At the the study of adsorption in HSE06 (starting from r2SCAN's structures) level, the (10-14) facet of Hf16C5N3 (space group #166) (remark: on one of two sides that nearly tie) shows an adsorption energy E_ads of H at the HSE06 level of -0.83 eV, an adsorption energy E_ads of N at the HSE06 level of -3.85 eV and a ΔΔE_ads(H − N) from HSE06 hybrid DFT of 3.02 eV. According to the study of adsorption in HSE06 (starting from r2SCAN's structures), the (010) surface of BaPtAs2 (space group Cmcm) has an adsorption energy E_ads of H at the HSE06 level of -0.57 eV, an adsorption energy E_ads of S at the HSE06 level of -1.614 eV and a ΔΔE_ads(H − S) from HSE06 hybrid DFT of 1.04 eV. At the the study of adsorption in HSE06 (starting from r2SCAN's structures) level, the (001) surface of InNbO3 (space group C2/m) shows an adsorption energy E_ads of H at the HSE06 level of 0.56 eV. According to the study of adsorption in HSE06 (starting from r2SCAN's structures), the (100) surface of Zr2S (space group Pnnm) has an adsorption energy E_ads of H at the HSE06 level of -1.50 eV. At the the study of adsorption in HSE06 (starting from r2SCAN's structures) level, the (100) surface of MgCd2O3 (space group Cmc21) (remark: at this coverage) shows an adsorption energy E_ads of H at the HSE06 level of -0.36 eV. At the the study of adsorption in HSE06 (starting from r2SCAN's structures) level, the (001) facet of ordered Hf0.5Zr4.5In (space group #123) shows an adsorption energy E_ads of H at the HSE06 level of -1.08 eV, a HSE06 adsorption energy of OH of -2.042 eV and an atomic hydrogen adsorption energy minus OH adsorption energy with the HSE06 hybrid functional of 0.96 eV. At the the study of adsorption in HSE06 (starting from r2SCAN's structures) level, the (10-10) facet of Ti2AlN MAX phase shows an adsorption energy E_ads of H at the HSE06 level of -0.87 eV, an adsorption energy E_ads of N at the HSE06 level of -1.88 eV and a ΔΔE_ads(H − N) from HSE06 hybrid DFT of 1.01 eV. According to the study of adsorption in HSE06 (starting from r2SCAN's structures), the (10-14) facet of La2CSe (space group #166) (slab: large) (remark: at this coverage) has an adsorption energy E_ads of H at the HSE06 level of -1.11 eV.